DFT (r2SCAN) gives chalcopyrite AgAlSe2 a ΔEf of -0.74 eV/atom.

r2SCAN+D3(BJ) gives Tl3Ga3S3Te2Se (space group P31m) a ΔEf of -0.34 eV/atom.

hybrid DFT (HSE06) predicts that Cs2SrSn2Se2S2 (space group C2/m) has a ΔEf of -1.18 eV/atom.

rVV10 gives Hf2NbSe2Te4 (space group P3m1) a ΔEf of -0.78 eV/atom.

hybrid DFT (HSE06) predicts that LaY2Al9 (space group R-3m, #166) (remark: doubtful: it includes the strain energy of another functional's geometry) has a ΔEf of -0.46 eV/atom.

r2SCAN+rVV10 gives Hf2TiV6Mn3 (space group Immm) a ΔEf of -0.01 eV/atom.

TM gives InGa2AlP4 (space group I-42m) a ΔEf of -0.35 eV/atom.

MACE-MPA-0 (machine-learned potential) gives Cd2Mg5Te7 (space group R3m, #160) a ΔEf of -0.78 eV/atom.

DFT-LDA predicts that Pb4ZnS5 (space group I4) has a ΔEf of -0.67 eV/atom.

SCAN+rVV10 gives calcite CaCO3 (space group R-3c, #167) a ΔEf of -2.53 eV/atom. In experiments on it, the formation enthalpy is -1206.9 kJ/mol (298 K).

DFT-LDA gives Bi2SSeTe (space group P21/m, #11) (remark: doubtful: it includes the strain energy of another functional's geometry) a ΔEf of -0.32 eV/atom.

DFT-LDA predicts that Hf5Se (space group C2/m, #12) (remark: doubtful: it includes the strain energy of another functional's geometry) has a ΔEf of -0.22 eV/atom.

DFT-LDA gives Pb4Cd2S3Se3 (space group C2/m, #12) (remark: doubtful: it includes the strain energy of another functional's geometry) a ΔEf of -0.51 eV/atom.

SevenNet-l3i5 (machine-learned potential) predicts that Ni3InSn2 (space group P6/mmm, #191) has a ΔEf of -0.24 eV/atom.

BEEF-vdW gives HfZrTa2N2 (space group Imma, #74) a ΔEf of -1.08 eV/atom.

PET-OMAD-S (machine-learned potential) predicts that CaRhZn (space group Imma, #74) has a ΔEf of -0.48 eV/atom.